Computed values

## orthorhombic intermetallic HfIrSn (space group #62)
mBEEF results
formation energy: -0.59 eV per atom

## tetragonal CuGaSnSe₄ (copper gallium tin selenide) (space group #82)
HSE06 hybrid DFT results
lattice constant a: 5.657 Å
lattice constant c: 11.12 Å
density: 5.301 g/cm³
mean distance to the nearest neighbour: 2.449 Å
shortest distance from Cu to its first shell of neighbours: 2.457 Å
longest distance from Cu to its first shell of neighbours: 2.457 Å
experiment: CuGaSnSe4 (tetragonal): density 5.42 g/cm³ (calculated from X-ray cell)

## VNb2WSe8 (space group Pmm2)
HSE06+D3(BJ) results
theoretical band gap: 0.00 eV

## Nb12O29 (space group C2/m), -0.8% biaxial strain in the (100) plane
DFT-LDA results
density of states within about 0.4 eV of the Fermi level: 0.171 states/eV per atom

## cubic Mn₂CoSi (manganese cobalt silicide) (space group #216)
PET-OMat-S (machine-learned potential) results
remark: doubtful: the cell is unstable against strain in DFT
longitudinal speed of sound in a polycrystal: 7.051 km/s
transverse speed of sound in a polycrystal: 3.960 km/s
elastic Debye temperature: 587.3 K

## trigonal SrBPO₅ (space group #154), using the BaBPO₅ cell parameters
LC-ωPBE results
onset of strong absorption (10 per μm): 14.30 eV
reflectance at 589 nm: 3.389 %
refractive index at 589 nm: 1.451
extinction coefficient at 589 nm: 0.000
refractive index at 193 nm: 1.488
extinction coefficient at 193 nm: 0.000

## ScHfAu4Si2 (space group Amm2), -1.6% biaxial strain in the (001) plane
DFT (PBEsol) results
theoretical band gap: 0.00 eV

## monoclinic TiAsSe₄ (space group #10)
r²SCAN+D3(BJ) results
reflectance at 589 nm: 35.98 %
refractive index at 589 nm: 2.924
extinction coefficient at 589 nm: 1.695
refractive index at 193 nm: 0.686
extinction coefficient at 193 nm: 2.155